Calculated properties

* monoclinic ZrO2 (P2_1/c, No. 14), chromium on the zirconium site, net spin 3 μB at charge -1 and 4 μB at charge -2: DFT (r2SCAN) configuration coordinate displacement ΔQ for the -1/-2 transition 6.11 amu^½ Å, largest single-atom relaxation between charge states -1 and -2 0.70 Å